fluorinated monoclinic ZrO2(001), with 7.5 bridging F per nm², etch step *ZrF2 + HCl(g) → *ZrF2-Cl + H (on 1 O) (HCl splitting its H-Cl bond), simulation box with 1.07 nm² in-plane area; r2SCAN+rVV10; slab HOMO energy vs. vacuum before the reaction step: -8.13 eV; energy of the lowest unoccupied state of the initial slab, referenced to vacuum: -3.71 eV; out-of-plane dipole change per cell with the reaction products still adsorbed (relative to the surface before reaction, positive outwards): -0.16 e Å
(101)-oriented alpha-cristobalite SiO2 with a silanol number of 4.9 OH/nm2 (all single silanols), reaction O-ZnMe* + NH3 → O-Zn(NH2)* + CH4 (co-reactant's ligand exchange; following O-H* + ZnMe2 → O-ZnMe* + CH4; the grafted Zn is bonded to one O of the surface), simulation box cross-sectional area: 1.63 nm2; r2SCAN+rVV10; slab HOMO energy vs. vacuum before reaction: -7.17 eV; E_LUMO of the slab vs. vacuum (before the step): -1.55 eV; ε_HOMO of the product slab relative to the vacuum level after removal of any volatile product: -6.12 eV; post-reaction slab LUMO (vs. vacuum, any volatile product removed): -1.65 eV
hydroxylated α-phase Al2O3(0001) at 5.1 terminal plus 5.1 bridging OH per nm², reaction O-H* + MgCp2 → O-Mg(C5H5)* + CpH (first ligand exchange), simulation box cross-sectional area: 1.37 nm2; r2SCAN+rVV10 (remark: other bonds change too); ε_HOMO of the product slab relative to the vacuum level after removal of any volatile product: -5.65 eV; post-reaction slab LUMO (vs. vacuum, any volatile product removed): -1.59 eV; Δμ⊥ per cell after the step vs. the surface before it (positive outward, any gas product removed): 0.58 e Å
dimerized Si0.5Ge0.5(100)-(2×1) with all dimer atoms singly capped by chlorine, etch step (*Si)SiCl3 → *SiCl + SiCl2(g) (SiCl2 leaving; once the site has reacted with 2 Cl2), at the Si that loses its 2.06 Å and 2.46 Å bonds, starting from Cl at 2.05, 2.05, 2.06 Å and Si at 2.46 Å, 1.22 nm² surface cell; r2SCAN+rVV10 (remark: includes the strain of a crowded layer; its k-points omit Γ, so the gap may be too wide; may include the relief of strain in an etched pit; one random arrangement of the alloy); position of the slab's highest occupied electronic level after the step and loss of any gaseous product (vacuum level set to zero): -6.37 eV; E_LUMO of the reacted slab (E_vac = 0, any gas product removed): -4.77 eV
Ge(111), with one H on each top Ge atom, etch step (*Ge)SiHCl2 + HCl(g) → *GeH + SiHCl3(g) (HCl breaking the last Si-Ge back bond), 1.25 nm² cell; r2SCAN+rVV10 (remark: its k-points omit Γ, so the gap may be too wide); slab HOMO energy vs. vacuum before the reaction step: -4.91 eV; energy of the lowest unoccupied state of the initial slab, referenced to vacuum: -3.42 eV; position of the slab's highest occupied electronic level after the step and loss of any gaseous product (vacuum level set to zero): -4.69 eV
bare monoclinic HfO2(-111), reaction H2S → SH* + H* (dissociative adsorption), 1.31 nm² cell; r2SCAN+rVV10; slab HOMO energy vs. vacuum before reaction: -6.86 eV; E_LUMO of the slab vs. vacuum (before the step): -2.34 eV; Δμ⊥ per cell (TS minus unreacted surface, positive toward vacuum): -0.01 e Å
bare InAs(110), etch step Cl2(g) → Cl (on 1 As) + Cl (on 1 In) (Cl2 breaking its Cl-Cl bond), 1.57 nm² cell; r2SCAN+rVV10 (remark: its k-points omit Γ, so the gap may be too wide); slab HOMO energy vs. vacuum before the reaction step: -5.40 eV; energy of the lowest unoccupied state of the initial slab, referenced to vacuum: -3.72 eV
diamond(111) with H covering the rest of the surface, reaction Br* + H* → HBr(g) (recombinative desorption) at two neighbouring top atoms (C-Br and C-H), simulation box cross-sectional area: 0.88 nm2; r2SCAN+rVV10 (remark: a structure isn't fully relaxed; its k-points omit Γ, so the gap may be too wide); ε_HOMO of the product slab relative to the vacuum level after removal of any volatile product: -3.98 eV; post-reaction slab LUMO (vs. vacuum, any volatile product removed): -1.88 eV
adsorbate-free GaSb(110), etch step XeF2(g) → 2 F (each on 1 Ga) + Xe (near the surface, with no covalent bond to it) (XeF2 breaking its Xe-F bond), simulation box with 1.58 nm² in-plane area; r2SCAN+rVV10 (remark: its k-points omit Γ, so the gap may be too wide); slab HOMO energy vs. vacuum before the reaction step: -5.12 eV; energy of the lowest unoccupied state of the initial slab, referenced to vacuum: -3.79 eV
β-Si3N4(0001) functionalized with 6.0 NH2 and 6.0 NH per square nanometer, reaction N-SiHCl2* + N → N-SiCl2* + NH (hydrogen abstraction by a radical; following N-H* + SiHCl3 → N-SiHCl2* + HCl; the grafted Si is bonded to one NH of the surface), simulation box cross-sectional area: 1.50 nm2; r2SCAN+rVV10; slab HOMO energy vs. vacuum before reaction: -4.84 eV; E_LUMO of the slab vs. vacuum (before the step): -0.80 eV; Δμ⊥ per cell (TS minus unreacted surface, positive toward vacuum): -0.10 e Å
bare GaN(11-20), reaction AsH3(g) → AsH2* + H* (dissociative adsorption; AsH2 goes to the Ga atom and H to the N atom) at two bonded surface atoms (bare Ga and bare N), simulation box cross-sectional area: 1.14 nm2; r2SCAN+rVV10 (remark: its k-points omit Γ, so the gap may be too wide); slab HOMO energy vs. vacuum before reaction: -6.20 eV; E_LUMO of the slab vs. vacuum (before the step): -3.12 eV
otherwise saturated H/Si(001)-(2×1) surface, reaction Ge2H5* + H* → GeH2* + GeH4(g) (elimination from an adsorbed fragment; the group's GeH3 leaves with the other site's H, and its Ge atom bonds to that site) at the two atoms of one dimer (Si-Ge2H5 and Si-H), simulation box cross-sectional area: 2.36 nm2; r2SCAN+rVV10 (remark: its k-points omit Γ, so the gap may be too wide); slab HOMO energy vs. vacuum before reaction: -5.37 eV; E_LUMO of the slab vs. vacuum (before the step): -3.40 eV